DFT results

Crystal  Case  Functional  Quantum tunnelling correction factor at 100 °C from the Eckart model for the highest transition state  Quantum tunnelling correction factor at 200 °C from the Eckart model for the highest transition state  Quantum tunnelling correction factor at 300 °C from the Eckart model for the highest transition state  Quantum tunnelling correction factor at 400 °C from the Eckart model for the highest transition state
gas-phase ligand exchange Rh(EtCp)(cod) + Al(CH3)3 → Rh(CH3)(cod) + Al(EtCp)(CH3)2  cod: 1,5-cyclooctadiene  ωB97M-V//ωB97X-D3(BJ)  1  1  1  1